Computed values

| Formula | Space group | lab value | Method | r2SCAN band gap before spin-orbit correction [eV] |
|---|---|---|---|---|
| Rh₃ScNa₄O₈ | No. 166 | - | r2SCAN | 1.64 |
| CuYPbS₃ | No. 62 | - | r2SCAN | 1.89 |
| CsRbPb2As2 | P3m1 | - | r2SCAN | 0.61 |
| TeO₂ | No. 5 | TeO2 (amorphous): optical gap = 3.44 eV | r2SCAN | 3.50 |
| K₃LuP₂O₈ | No. 11 | - | r2SCAN | 5.82 |
| SnMgTeO₆ | No. 163 | - | r2SCAN | 2.05 |
| GaInZnS₄ | No. 82 | - | r2SCAN | 2.46 |
| Ba₅Ge₂N₆ | No. 15 | - | r2SCAN | 1.64 |
| AuYS₂ | No. 166 | - | r2SCAN | 2.09 |
| Li₅S₂Cl | No. 14 | - | r2SCAN | 4.26 |
| ZrCaO₃ | No. 148 | - | r2SCAN | 5.39 |
| HfPdSe₂ | No. 14 | - | r2SCAN | 0.52 |
| ThP2N4 | C2 | - | r2SCAN | 2.31 |
| C₆H₁₂Li₂O₁₂S₂ | No. 2 | - | r2SCAN | 3.48 |
| Ba2MoO5 | Pna21 | - | r2SCAN | 3.15 |
| Mg2AlO2(BO3) | Pbam | - | r2SCAN | 6.24 |
| Ag2PdCl2F2 | Cmce | - | r2SCAN | 1.06 |
| Zn₂PbK₂S₄ | No. 12 | - | r2SCAN | 1.86 |
| ZrLi₂N₂ | No. 164 | - | r2SCAN | 2.12 |
| AlNaK₂P₂ | No. 72 | - | r2SCAN | 2.18 |
| C₁₆H₈O₃ | No. 2 | - | r2SCAN | 2.12 |
| Ta₄Ca₅O₁₅ | No. 164 | - | r2SCAN | 3.60 |
| C₁₀H₁₁N₃O₅ | No. 2 | - | r2SCAN | 2.37 |
| KLiMoO₄·H₂O | No. 61 | - | r2SCAN | 4.96 |
| PbP2O7 | P21 | - | r2SCAN | 2.56 |
| AcSAt | No. 166 | - | r2SCAN | 3.10 |
| Hg₃K₂Si₂S₈ | No. 5 | - | r2SCAN | 1.85 |
| InLiTeS₄ | No. 74 | - | r2SCAN | 0.96 |
| AuCl₅ | No. 63 | - | r2SCAN | 0.88 |
| Ga₂CaBr₈ | No. 12 | - | r2SCAN | 3.55 |
| La2MgN2Cl2 | I4/mmm | - | r2SCAN | 0.95 |
| AgGeF₅ | No. 15 | - | r2SCAN | 2.82 |